DFT results

## HfSe in P63/mmc
optB86b-vdW results
density of states within about 0.2 eV of the Fermi level: 0.288 states/eV per atom
mean Fermi velocity: 5.255 10⁵ m/s

## CuLi4Si in No. 123, using the Au4CuSi cell parameters
PBEsol results
density of states within about 0.2 eV of the Fermi level: 0.382 states/eV per atom
Drude plasma energy (mean over directions): 3.664 eV
Drude plasma energy (in the basal plane): 4.026 eV
Drude plasma energy (along c): 2.803 eV
resistivity times mean free path, ρλ (mean over directions): 18.86 10⁻¹⁶ Ω m²
resistivity times mean free path, ρλ (in the basal plane): 16.00 10⁻¹⁶ Ω m²

## As3GaN4 in No. 156
r2SCAN results
density of states within about 0.2 eV of the Fermi level: 0.137 states/eV per atom

## LaMnFePb2 in I-4m2
MS1 results
remark: not the ground state
density of states within about 0.2 eV of the Fermi level: 0.639 states/eV per atom
spin polarisation near the Fermi level: -40.92 %
largest spin moment on one atom: 3.996 μB

## SnSi2 in No. 74, -2.25% isotropic strain within the (001) plane
LDA results
density of states within about 0.2 eV of the Fermi level: 0.159 states/eV per atom

## blue gold (In2Au), +1% isotropic strain within the (110) plane
PBEsol results
density of states within about 0.2 eV of the Fermi level: 0.347 states/eV per atom
mean Fermi velocity: 11.47 10⁵ m/s
energy relative to the unstrained cell: 0.990 meV/atom
mean in-plane stress, positive in tension: 0.897 GPa

## AgPdSrBa in No. 38, ε_biax = +2% in the (001) plane, all other strains zero
HSE06 results
density of states within about 0.2 eV of the Fermi level: 0.458 states/eV per atom
mean Fermi velocity: 5.451 10⁵ m/s
energy relative to the unstrained cell: 5.069 meV/atom
mean in-plane stress, positive in tension: 1.207 GPa

## ScZrV2Bi2 in I4mm
WC results
density of states within about 0.2 eV of the Fermi level: 0.768 states/eV per atom

## InNbTaC in No. 187
rev-vdW-DF2 results
density of states within about 0.2 eV of the Fermi level: 0.425 states/eV per atom

## Zr2TaSe6 in No. 164
r2SCAN+rVV10 results
density of states within about 0.2 eV of the Fermi level: 0.318 states/eV per atom

## Mo2TaZrGe2 in No. 99
r2SCAN-L results
density of states within about 0.2 eV of the Fermi level: 0.722 states/eV per atom

## CaLa2Zn in P4/mmm
WC results
density of states within about 0.2 eV of the Fermi level: 1.149 states/eV per atom

## LaPtAs in I41md
LDA+SOC results
density of states within about 0.2 eV of the Fermi level: 0.511 states/eV per atom

## A15 Ta3Au in Pm-3n
SCAN+rVV10 results
density of states within about 0.2 eV of the Fermi level: 1.363 states/eV per atom

## SnIn2Cu2 in No. 164, using the Rh2In2Sn cell parameters
LDA (VWN) results
density of states within about 0.2 eV of the Fermi level: 0.337 states/eV per atom

## InMoCa2N in No. 123
HSE06 results
density of states within about 0.2 eV of the Fermi level: 0.354 states/eV per atom
spin polarisation near the Fermi level: -32.63 %
shear modulus (Hill average): 49.06 GPa
Young's modulus (Hill average): 117.2 GPa
elastic constant C11: 111.4 GPa
elastic constant C12: -7.24 GPa